First-principles data

| formula | symmetry | system | method | remark | cleaving energy [J/m²] |
|---|---|---|---|---|---|
| Ni2P2S3Te3 | Cm, monoclinic | two-dimensional crystal, layer count 1 | DFT-LDA | doubtful: it relaxed to a cell whose proportions differ from the given one's by over 8% | 0.2 |